formula, system, method, highest local vibrational mode (LVM) frequency with only this atom allowed to move [cm-1]
aluminum nitride, "Hf_Al–O_N center, charge -1, Cs symmetry, atom: the defect's O, with 3 Al and 1 Hf as neighbours", HSE06 at r2SCAN's lattice, 695